[optB86b-vdW on r²SCAN geometries] MoP [P-6m2], Mn migration by the interstitial mechanism: m_Mn at the TS = 1.45 μB
[RPBE on r²SCAN geometries] tetragonal MoSi2 [I4/mmm], Mn diffusing interstitially: m_Mn at the TS = 1.91 μB